Calculated properties

monoclinic Hf3N4 (C2/m) by PET-MAD-S 1.6 (machine-learned potential) → energy per atom referenced to the I-43d structure -102.0 meV atom⁻¹